DFT results

When the (100) surface plane of orthorhombic MnP (space group Pnma) (5.1 Å thick film) is calculated with LDA, the DOS within ~0.2 eV of E<sub>F</sub> is 0.738 states/eV per atom, the spin polarisation near the Fermi level is -28.29 % and the maximum atom-resolved spin moment is 2.612 μB.

We ran PET-OMat-S (machine-learned potential) on orthorhombic ordered Hf<sub>0.5</sub>Ti<sub>0.5</sub>Si<sub>2</sub> (space group F222) and found that its polycrystalline shear modulus in the Voigt-Reuss-Hill approximation is 90.94 GPa and its Hill-averaged Young's modulus is 222.5 GPa.

When F<sub>i</sub><sup>×</sup> in orthorhombic Li<sub>2</sub>AgCl<sub>3</sub> (space group Immm) (30-atom supercell) is calculated with GGA-PBE (remark: doubtful), the total spin moment per cell is 1 μB and the maximum atom-resolved spin moment is 0.130 μB.

When a (11-20)-oriented film of HfWC (~8 Å thick) is calculated with GGA-PBEsol, the DOS within ~0.2 eV of E<sub>F</sub> is 0.698 states/eV per atom.